Computed values

r²SCAN ΔSCF on r²SCAN+rVV10 geometries run on Si(111)-2×2 with adatoms plus rest atoms, clean, Hf atom (bonded to 4 Cl, and to Si of the surface) of intact adsorbed HfCl4, coverage 0.65 × 10¹⁴ cm⁻² (remark: not checked against measurements; the real surface's full reconstruction is left out; partly dissociated, with a bond stretched by over 18%; at best metastable, as a reacted form is lower; less sure for a transition metal in a compound) finished: Hf 4f7/2 XPS shift due to initial-state effects, relative to Hf with 4 bonded Cl neighbors in HfCl4 vapor = -0.27 eV